{"formula": "3C-SiC (F-43m) with Sb on 3.12% of the Si sites (1.5×10²¹ cm⁻³)", "case": "periodic array of neutral dopants, at the undoped r2SCAN lattice, no spin-orbit coupling", "xc": "DFT (r2SCAN)", "remark": "not checked against measurements", "penetration of the Fermi level into the conduction band of the impurity-free host with as many electrons in a uniform positive background [eV]": 0.644}
{"formula": "bare monoclinic ZrO2(-111)", "case": "surface Zr atom (bonded to 6 O, and to N of the adsorbate; 0.8 Å below the adsorbate-free surface's top heavy atom) beside the adsorbed product of the step SiMe3(NMe2) → SiMe3* + NMe2*, coverage 0.75 per nm²", "xc": "r2SCAN ΔSCF on r2SCAN+rVV10 geometries", "remark": "its lab check passed, but had no case like this; the product may have lower forms; less sure for a transition metal in a compound", "Zr 3d5/2 relative binding energy (substrate line set to zero) [eV]": 0.17, "Zr 3d5/2 CLS in the initial-state approximation, relative to the substrate peak [eV]": 0.23, "screening component of the substrate-referenced zirconium 3d5/2 binding-energy shift [eV]": -0.06}
{"formula": "bixbyite In₂O₃", "case": "complex formed by O-site N and In-site Si, charge +1, spin 1/2, on the In site with 6 O at a mean 2.19 Å, about C1 symmetry, nucleus: Si with 4 O at 1.68 to 1.69 Å, part of the defect, 2.82 Å from the atom with the most spin", "xc": "DD-PBE0 on HSE06 geometries", "remark": "this charge is never the stable one", "Voronoi spin population of the atom [electrons]": -0.001}
{"formula": "non-crystalline In-Zn oxide of metal composition In:Zn = 1:1", "case": "O atom (neighbours Zn at 1.97 Å (which has 3 O), In at 2.12 Å (5 O), In at 2.23 Å (5 O), In at 2.27 Å (6 O); 2.7 Å from the defect) at an O vacancy (charge +2; the missing O was bonded to 2 In and 2 Zn; nearest metals Zn at 2.3 Å, In at 2.5 Å, In at 2.7 Å, Zn at 3.1 Å and Zn at 3.2 Å), 1 eV smearing, energy calibration from the experimental ZnO peak position", "xc": "r2SCAN with half a core hole", "remark": "not checked against measurements; a learned potential made the glass", "O K-edge absorption intensity at the top of peak 1 of 2 (as a cross section) [Mb]": 1.15, "σ_peak (O K-edge, 2nd of 2 peaks) [Mb]": 0.83}
{"formula": "HF on Si(100)-(2×1) where every dimer carries one OH on one atom and one H on the other, the OH always on the same side of the row", "case": "molecularly adsorbed at 0.85 per nm²", "xc": "r2SCAN+rVV10", "net Bader charge of the adsorbate [e]": -0.04, "vacuum level shift upon adsorption [eV]": 0.36}
{"formula": "α-quartz SiO₂", "sg": "P3₂21, no. 154", "case": "complex formed by Si-site Ge and O-site N, charge +1, spin 1, about C1 symmetry, nucleus: O with 1 Si at 1.63 Å and 1 Ge at 1.70 Å, 2.89 Å from the atom with the most spin", "xc": "hybrid DFT (HSE06)", "¹⁷O principal hyperfine coupling constant (smallest in magnitude) [MHz]": 1.92, "intermediate-magnitude principal value of the ¹⁷O hyperfine tensor [MHz]": 2.59, "oxygen-17 hyperfine interaction tensor eigenvalue farthest from zero [MHz]": -3.62, "A_iso^core(¹⁷O) [MHz]": 1.62}
{"formula": "non-crystalline SrTiO₃", "case": "reaction Sr-O + H2O → Sr-OH + H-O of one molecule with one Sr-O bond, one scissile bond of 2.76 Å picked for a low-energy TS, attacked Sr centre bearing 7 O, departing O bearing 2 Ti and 2 Sr at 93°, 95° and 135° to the scissile bond", "xc": "r2SCAN on r2SCAN+rVV10 geometries", "remark": "not checked against measurements; a learned potential made the glass; other bonds change too; the search is unsure in glasses with a metal", "energy of the pre-reaction complex relative to the gas-phase molecule and the bare glass [eV]": -0.73}
{"formula": "SO₂/Co(0001), clean surface", "case": "molecularly adsorbed at 1.19 per nm²", "xc": "vdW-DF2", "remark": "the same calculation in r2SCAN+rVV10 missed its lab check", "electronic adsorption energy ΔE_ads, exothermic negative [eV]": -1.08}